Formula, Symmetry, System, Functional, Remark, Result
Ta2VCo2Cu, No. 12, -, r2SCAN+rVV10, -, average DOS within approximately ±0.2 eV of the Fermi level 1.037 states/eV per atom
SiGe7, No. 121, -, r2SCAN, -, average volume per atom 22.4 Å3/atom
Cd3ZnO4, No. 215, -1% (110) biaxial strain, HSE06, -, mass density 6.470 g/cm^3; average nearest-neighbor distance 2.064 Å; shortest O–neighbor distance in the first coordination shell 1.990 Å; longest O bond length in the first coordination shell 2.189 Å; (110) out-of-plane strain 1.152 %
Ga4Te2SeS, R3m, -, N12, -, harmonic mean of the directional hole effective masses 0.372 mₑ
Zr4Se3S5, No. 8, -, LDA, doubtful: it includes the strain energy of another functional's geometry, "energy of mixing ΔE_mix (reference states: ZrS2 and ZrSe2, both in space group P63mc) 2.401 meV/atom"
Sc2InN, P63/mmc, -, LDA, doubtful: it includes the strain energy of another functional's geometry, formation energy from the elements -1.47 eV atom⁻¹
Cs2NaNbSe4, No. 121, -, LDA, -, average volume per atom 31.8 Å3/atom
LiSr2NTe, No. 123, -, PBEsol+D3, -, G_VRH 41.76 GPa; isotropic Young's modulus in the Voigt–Reuss–Hill (VRH) scheme 99.76 GPa; elastic modulus C11 123.1 GPa; elastic modulus C12 20.96 GPa; elastic modulus C13 28.28 GPa; elastic modulus C33 91.09 GPa